Simulation summary

hexagonal Mg3N2 in P63/mmc | LC-ωPBE | calculated Eg^dir: 7.841 eV; vs observed: Mg3N2 (anti-bixbyite, Ia-3): band gap 2.8 eV
hexagonal ordered CsAgSe0.5Te0.5 in P-6m2 | SCAN | calculated Eg^dir: 0.178 eV
orthorhombic Cu2HgSiS2Se2 in Fmm2 | HSE06 | calculated Eg^dir: 1.375 eV
monoclinic AlInBP3 in Cm, uniaxial strain ∥ [010]: +2.4%, transverse dimensions constant | DD-PBE0 | calculated Eg^dir: 1.252 eV